Within GW (G0W0 from r²SCAN), ordered Si$_{0.5}$Sn$_{0.5}$ in P4$_{3}$22 is found to have a theoretical bandgap energy of 0.5 eV.
Within HISS+SOC, the (110) PdTa$_{5}$ surface in P4/mmm (d$_{slab}$ = 9.3 Å) is found to have a theoretical bandgap energy of 0.0 eV.
Within HSE06, WZrMn$_{2}$O$_{8}$ in Cmmm (remark: not the ground state) is found to have a theoretical bandgap energy of 2.3 eV.
Within HSE06, PbCdCs$_{2}$ in Cmcm is found to have a theoretical bandgap energy of 0.6 eV.